Computed values

1. BaRh₂Sb(11-20) slab [R-3m], 9.0 Å thick film: r2SCAN+rVV10+SOC surface energy 1.19 J/m2
2. Ni₄CuAl₃(110) slab [P4/mmm], 10.2 Å thick film: GGA-PBEsol computed band gap 0.00 eV
3. LaIr₂PdAl₄ [R-3m], Ni substituting for Al (13-fold site), on 1 of 16 sublattice sites: r²SCAN density of states within about 0.4 eV of the Fermi level 0.415 states/eV per atom
4. Cu₂Al₂SeTe₃ [Cm]: MACE-MPA-0 (machine-learned potential) elastic Debye temperature 228.3 K
5. BaSrAgSb [F-43m], neutral Ag-on-Sr antisite, 32-atom simulation cell: HSE (remark: doubtful: the k-mesh, or the interpolation on it, may be too coarse) computed widest gap near the Fermi level 0.496 eV
6. Ba₂CaMoO₆(010) slab [C2/m], 5.9 Å thick film: HSE computed smallest direct gap 3.792 eV
7. CoAg₃Cu₄ [R3m], Zn substituting for Cu (next to 6 Ag and 6 Cu), with 25% zinc: GGA-PBEsol lattice constant a 2.705 Å, lattice constant c 51.81 Å, mean distance from the doped site to its 12 nearest neighbours 2.737 Å, change in volume per atom 2.147 %
8. TaNi [P4/nmm]: r²SCAN formation energy -0.24 eV/atom
9. Ir₂PtGe₄ [C2/m]: PET-OMat-S (machine-learned potential) volume 18.3 Å³/atom
10. Sr4Ag6AlGaSn8 [I-42m]: r²SCAN density 6.701 g/cm³, mean distance to the nearest neighbour 2.915 Å, lattice constant a 6.439 Å, lattice constant c 24.44 Å, mean distance from Al to its 4 nearest neighbours 2.805 Å, mean distance from Ga to its 4 nearest neighbours 2.812 Å
11. Y₆P₅As [C2/m], neutral Ar interstitial defect, 36-atom simulation cell: HSE12s density of states within about 0.4 eV of the Fermi level 0.053 states/eV per atom
12. Ni₅Cu [P4/mmm]: DFT-LDA density of states within about 0.2 eV of the Fermi level 1.547 states/eV per atom, spin polarisation near the Fermi level -72.49 %, largest spin moment on one atom 0.627 μB
13. keithconnite (Pd₂₀Te₇), Ag substituting for Pd (site 3 of 4), on 1 of 20 sublattice sites: vdW-DF-cx density of states within about 0.4 eV of the Fermi level 0.447 states/eV per atom
14. CaF2 [Fm-3m], (311) surface, 6.5 Å film: HISS computed band gap 9.11 eV [measured: bulk CaF2 (Fm-3m): band gap 12.0 eV (298 K)]
15. VSn₂, (0001)-oriented slab, t ≈ 7 Å, outermost Sn atoms replaced with Ge: r²SCAN magnetic moment 0.87 μB/atom
16. HgPb₂Br₄ [C2/m], neutral vacancy on the Pb sublattice, 35-atom cell, chemical potentials of the pure elements: r²SCAN formation energy 1.79 eV